| compound | space group | system | functional | remark | result |
|---|---|---|---|---|---|
| 2H-tungsten diselenide | - | Re atom occupying a W lattice site (ReW), μ_Re = 0 eV and μ_W = 0 eV, referenced to the elements | r2SCAN+rVV10 with HSE06 band edges | not checked against measurements | formation energy at the VBM for charge state +1 0.46 eV; formation energy at the VBM for charge state 0 1.55 eV; formation energy at the VBM for charge state -1 2.96 eV; formation energy with the Fermi level at midgap 1.22 eV |
| Cl₂ adsorbate on dimerized Si₀.₅Ge₀.₅(100), 2×1 reconstruction, every dimer atom carrying exactly one H | - | coverage 0.82 × 10¹⁴ cm⁻², molecular state | HSE06-D3//r2SCAN+rVV10 | not checked against measurements; one random arrangement of the alloy; at best metastable, as a reacted form is lower in r2SCAN+rVV10 | adsorption energy E_ads (negative = exothermic) -0.30 eV |
| pristine Mo(110) | - | surface Mo atom (bonded to 10 Mo, and to O of the adsorbate; 0.4 Å above the adsorbate-free surface's top heavy atom) beside intact adsorbed MoO2Cl2, coverage = 0.89/nm2 | r2SCAN on r2SCAN+rVV10 geometries | partly dissociated, with a bond stretched by over 18%; at best metastable, as a reacted form is lower | initial-state Bader charge of Mo (no core hole) 0.50 e; net Bader charge of the core-ionized molybdenum atom, core-hole charge included 0.06 e |
| otherwise H-terminated Si(001)-(2×1) with nonrebonded SB steps | - | reaction SnCl4(g) → SnCl3* + Cl* (dissociative adsorption) at two neighbouring atoms of a step's edge (bare Si and bare Si), periodic surface cell, 4.73 nm² | rev-vdW-DF2//r2SCAN+rVV10 | not checked against measurements | reaction energy relative to the separated reactants, product at the best site found -3.08 eV |
| gaseous Al(Me-amd)⁻ | - | doublet, anion of: (N,N'-dimethylacetamidinato)aluminium | ωB97X-D3(BJ) | the ion is at best metastable | Al partial atomic charge (Hirshfeld) -0.19 e; Hirshfeld charge on the N,N'-dimethylacetamidinato ligand -0.81 e; Hirshfeld N_α − N_β for the Al atom 0.21; Hirshfeld spin population on the N,N'-dimethylacetamidinato ligand 0.79 |
| rutile-type TiO₂ with 2 substitutional Al on the Ti sublattice and 1 vacancy on the O sublattice per 8-formula-unit cell | - | coherent epitaxial (110) film on MoO₂, most stable of the arrangements tested, P1 structure | DFT (PBEsol) | not checked against measurements | lowest optical phonon frequency at q = 0 (23-atom cell, no non-analytic correction) 84 1/cm; maximum optical phonon frequency at Γ (23-atom cell, LO–TO splitting neglected) 877 1/cm |
| ZnS | F-43m | perfect 60° dislocation, Burgers vector 1/2⟨110⟩, line along ⟨110⟩, glide plane (111), core structure: glide set, with a 5/7 ring and a single period, dipole array with cores 19 Å apart | dielectric-dependent r2SCAN hybrid on r2SCAN geometries | the same calculation in HSE06 missed its lab check | topmost filled level over both cores, measured from the top of the bulk valence band, at a bulk gap of 3.95 eV 1.54 eV; E_LUMO − E_VBM(bulk), lowest over both cores (bulk E_g = 3.95 eV) 3.17 eV |
| H-covered GaN(0001), strained by +1.5% in its plane | - | reaction H* + H* → H2(g) (recombinative desorption) at two neighbouring top atoms (Ga-H and Ga-H), 3/4 ML H, 1.08 nm² supercell | rev-vdW-DF2//r2SCAN+rVV10 | r2SCAN+rVV10 missed its lab check on barriers | E_act 2.35 eV; backward barrier from the adsorbed products 0.30 eV |
| rutile stannic oxide | - | C in an interstitial position (Cᵢ) | r2SCAN meta-GGA | - | d_NN(C–O) at q = +4 1.30 angstrom; d_NN(C–O) at q = +2 1.41 angstrom |
| Mg/Zr co-doped rocksalt AlN with 8.33% Mg and 8.33% Zr on the cation sites | - | zero pressure, one Al₄₀Mg₄Zr₄N₄₈ SQS | HSE06 on r2SCAN+rVV10 geometries | not checked against measurements | VBO vs. wurtzite phase, anion-site alignment 0.49 eV; shift of the conduction band minimum from its wurtzite-phase value, referenced to the anions -0.20 eV |
| wurtzite AlN | P63mc | Co on Al's site, charge -1, 3 unpaired electrons, no free-carrier scattering, 1e20 defects/cm³, averaged over directions | PBEsol (partly with r2SCAN force constants) + T-matrix and Boltzmann transport | the same calculation in r2SCAN missed its lab check on dopants that give free carriers; the defect's scattering is probably a little low; leaves out scattering by the defect's spin or reorientation | lattice thermal conductivity κ_L at 300 K for a boundary mean free path of 20 nm 27.9 W/m·K; lattice thermal conductivity κ_L at 300 K for a boundary mean free path of 100 nm 57.1 W/m·K; lattice thermal conductivity κ_L at 300 K for a boundary mean free path of 1000 nm 94.9 W/m·K |
| tetragonal Hf₀.₅Zr₀.₅O₂:Sc,Ta (P42/nmc, 6.25% Sc and 6.25% Ta relative to all cations) | - | zero pressure, one Hf₁₄Zr₁₄Sc₂Ta₂O₆₄ SQS | HSE06 hybrid DFT | not checked against measurements | computed E_g (counting any defect levels) 5.60 eV |
| monoclinic gallium(III) oxide | - | As atom occupying an O lattice site (AsO), Wyckoff position 4i, 3-fold coordinated by Ga, average bond length 1.87 Å | r2SCAN meta-GGA | - | d_NN(As–O) at q = +5 1.79 angstrom; Δr(As) from the lattice site, q = +5 1.46 angstrom; d_NN(As–O) at q = +1 1.97 angstrom; Δr(As) from the lattice site, q = +1 0.39 angstrom; d_NN(As–Ga) at q = 0 2.22 angstrom; Δr(As) from the lattice site, q = 0 0.22 angstrom |
| non-crystalline In–Ga–Zn oxide with [In]:[Ga]:[Zn] = 1:1:4 | - | O atom (bonded to 1 Ga and 2 Zn; 3.20 Å from the defect) at an O vacancy (charge +2; the missing O was bonded to 2 In and 2 Zn; nearest metals Zn at 2.4 Å, In at 2.4 Å, In at 2.4 Å, Zn at 2.9 Å and Zn at 3.4 Å) | r2SCAN meta-GGA | such values missed their lab check; a learned potential made the glass; the sign means little, as η is near 1 | nuclear quadrupole coupling constant C_Q of ¹⁷O 3.11 MHz; η_Q 0.96 |
| OH-terminated amorphous HfO₂ (6.7 OH nm⁻²) | - | tetrakis(ethylmethylamido)hafnium adsorbed on a full inhibitor layer of acetic acid (bound by AcOH + OH* → C2H3O2* + H2O; 6.7 per nm²), less one molecule per cell,, surface cell area 1.19 nm², p = 10 Pa | transition-state theory on rev-vdW-DF2//r2SCAN+rVV10 | not checked against measurements; crowded by its periodic images; one patch of a glass that a learned potential made; with estimated vibrations | base-10 logarithm of the equilibrium fractional coverage of the intact adsorbate at 250 °C, without reactions -13.8 |
| wz-AlN:Ga,Gd with 12.5% Ga and 12.5% Gd as percentages of all cation sites | - | zero pressure, one Al₃₆Ga₆Gd₆N₄₈ SQS | r2SCAN+rVV10 | - | (Z*_11 + Z*_22)/2 of Al, mean, with axis 3 along c 2.59 e; mean Z*_zz of Al (z ∥ c) 2.72 e; (Z*_11 + Z*_22)/2 of Gd, mean, with axis 3 along c 3.19 e; mean Z*_zz of Gd (z ∥ c) 3.29 e; (Z*_11 + Z*_22)/2 of Ga, mean, with axis 3 along c 2.61 e; mean Z*_zz of Ga (z ∥ c) 2.82 e |
| O at an interstitial site in low-density amorphous InGaZnO₄, ρ = 5.24 g cm⁻³ | - | site with a peroxide configuration at q = 0, one O bonded to two In (2.14, 2.15 Å), the other to Zn (2.04 Å) and In (2.28 Å) | HISS | a learned potential made the glass; not checked against measurements, and a related check on crystals missed; a single hole may be bound too weakly; one site in one model; includes a lasting rearrangement of the glass | effective Hubbard correlation energy U of the defect -1.15 eV |
| clean TiN(100) surface | - | bis(ethylcyclopentadienyl)ruthenium adsorbed on a full inhibitor layer of acetylacetone (enol) (bound by Hacac → C5H7O2* + ½ H2; 3.4 per nm²), less one molecule per cell,, simulation cell cross-section 1.78 nm² | transition-state theory on optB88-vdW//r2SCAN+rVV10 | not checked against measurements; its electronic state is in doubt; with estimated vibrations | log10[k_des,mol (s⁻¹)] at 150 °C 10.2; log10[k_des,mol (s⁻¹)] at 250 °C 11.8; log10[k_des,mol (s⁻¹)] at 350 °C 12.8 |
| amorphous In-Ga-Zn oxide (In:Ga:Zn = 5:1:3) | - | Zn atom (bonded to 4 O at 1.91 to 2.03 Å), defect-free, quenched sample 4 | r2SCAN meta-GGA | such values missed their lab check; a learned potential made the glass | C_Q (e²qQ/h) of ⁶⁷Zn -17.5 MHz; η_Q 0.58 |
| interstitial N at the Σ11 (113)[1-10] symmetric tilt grain boundary in L12 Al3Sc | - | 0.9 solute atoms per nm² | r2SCAN meta-GGA | - | smallest distance between an nitrogen atom and any aluminum atom 1.92 angstrom; smallest distance between an nitrogen atom and any scandium atom 2.17 angstrom; nitrogen solute charge by Bader partitioning -2.48 e; Δδ_n (normal expansion, relative to clean GB) 0.01 angstrom |
| tungsten | Im3̄m, No. 229 | vacancy-mediated W self-diffusion jump, hop length 2.74 Å, hop vector (0.5, 0.5, 0.5) in units of the lattice vectors a, b, c | LAK + a wind-force scattering model | the same calculation in r2SCAN missed its lab check; the calculated sign isn't robust; its sign is often wrong in transition metals | wind effective valence times resistivity, K, with the current parallel to the atomic jump (negative sign for a wind force along the electron flow) 4 μΩ·cm |
| gaseous GaMe3⁺ | - | doublet, cation of: trimethylgallium (TMGa) | ωB97X-D3(BJ) | - | shortest central atom–ligand distance d(Ga–C) 1.922 angstrom; max. central atom-ligand distance d(Ga-C) 2.358 angstrom; θ_min(C–Ga–C) 100 °; maximum bond angle θ(C-Ga-C) 159 ° |
| copper dialuminide | I4/mcm, No. 140 | P atom occupying an Al lattice site (PAl) | DFT (PBEsol) | not checked against measurements | E_f − E_f,min for P sites, Cu-rich limit bounded by zero native defect formation energy 0.00 eV; E_f − E_f,min for P sites, Al-rich limit bounded by zero native defect formation energy 0.38 eV; formation energy relative to the most stable P site, at the midpoint of the chemical potential range 0.00 eV |
| Al(N(CH₃)₂)3 surface species on the Al-terminated (110) facet of Al₃Ta | - | - | RPBE//rev-vdW-DF2 | the same calculation in rev-vdW-DF2 missed its lab check | E_ads (negative if bound) -1.16 eV; formation energy relative to Al(s), CH₄(g), NH₃(g) and H₂(g) 5.30 eV |